Calculated properties

Crystal, Space group, Case, Theory, Surface energy γ [J/m2]
hexagonal NbNaTe2, P6_3/mmc, (10-12)-oriented surface, r2SCAN, 0.45